{"formula": "SbFeNi2O6", "sg": "R3, rhombohedral", "xc": "PET-OMat-S (machine-learned potential)", "bulk modulus K [GPa]": 163}
{"formula": "NiCo3Mn2O6", "sg": "C2/m, monoclinic", "xc": "PBE+U", "largest single-site spin moment (m_max) [μB]": 4.060}
{"formula": "NbTaC2", "sg": "P4/mmm, tetragonal", "xc": "RPBE", "bulk modulus K [GPa]": 304}
{"formula": "ZnCu6", "sg": "R-3m, rhombohedral", "case": "+3% biaxial strain parallel to (0001)", "xc": "PET-OMat-S (machine-learned potential)", "cell volume per atom [Å³ per atom]": 12.6}
{"formula": "AlYB2N4", "sg": "P3m1, trigonal", "xc": "r2SCAN+rVV10", "N(E) within ~0.4 eV of E_F [states/eV per atom]": 0.319}
{"formula": "Ga5BAs6", "sg": "P3m1, trigonal", "case": "-1.5% biaxial strain parallel to (10-10)", "xc": "PBEsol", "c lattice constant [Å]": 19.01, "density ρ [g/cm^3]": 5.315, "mean nearest-neighbour distance [Å]": 2.345, "minimum first-shell distance around B [Å]": 2.051, "d_max from B to its first coordination shell [Å]": 2.051, "lattice strain Δd/d_0 of the (10-10) planes [%]": 1.087}
{"formula": "LaYAl2O6", "sg": "Fm-3m", "xc": "SevenNet-l3i5 (machine-learned potential)", "min. optical phonon freq. at Γ (imag. as negative) [cm-1]": -218.2}
{"formula": "GaAlN2", "sg": "P3m1", "xc": "PBEsol", "computed min. direct gap [eV]": 2.839}